DFT results

Ti3SnO8 (Immm, no. 71); DFT-PBEsol; formation energy from the elements: -2.74 eV per atom